Calculated properties

- gas-phase dissociative ionization e⁻ + MgMeCl → MgMe + Cl⁺ + 2 e⁻: B2GP-PLYP-D3(BJ)//ωB97X-D3(BJ) (remark: not checked against measurements) thermochemical threshold energy at 0 K 17.73 eV
- gas-phase dissociative electron attachment e⁻ + AgCl(PMe3) → Ag(PMe3)⁻ (as loosely held pieces) + Cl: r²SCAN-D4//ωB97X-D3(BJ) (remark: not checked against measurements) thermochemical threshold energy at 0 K 3.74 eV
- gas-phase dissociative electron attachment e⁻ + GeCl2(NEtMe) → GeCl2 + NEtMe⁻: ωB97M-V//ωB97X-D3(BJ) (remark: not checked against measurements) thermochemical threshold energy at 0 K 0.56 eV
- gas-phase dissociative ionization e⁻ + dmp → (CH3)2NCH2CH2CH + H⁺ + 2 e⁻, parent molecule: 3-dimethylaminopropyl radical: PBE0-D3(BJ)//ωB97X-D3(BJ) (remark: not checked against measurements; a ground state's spin is unsure) thermochemical threshold energy at 0 K 18.15 eV
- the gas-phase ion-pair formation e⁻ + CH2FCHF2 → CH2FCF2⁺ + H⁻ + e⁻, parent molecule: 1,1,2-trifluoroethane: B2GP-PLYP-D3(BJ)//ωB97X-D3(BJ) (remark: not checked against measurements) thermochemical threshold energy at 0 K 12.03 eV
- gas-phase ion-pair formation e⁻ + GeMe3(OSiMe3) → GeMe3⁺ + OSiMe3⁻ + e⁻: r²SCAN-D4//ωB97X-D3(BJ) (remark: not checked against measurements) thermochemical threshold energy at 0 K 8.13 eV
- the gas-phase dissociative ionization e⁻ + MoOBr2 → MoBr2 + O⁺ + 2 e⁻: PBE0-D3(BJ)//ωB97X-D3(BJ) (remark: not checked against measurements) thermochemical threshold energy at 0 K 20.25 eV
- gas-phase EI fragmentation FeI(CO)2 + e⁻ → [Fe(CO)2]⁺ + I + 2e⁻: r²SCAN-D4//ωB97X-D3(BJ) (remark: not checked against measurements) thermochemical threshold energy at 0 K 9.82 eV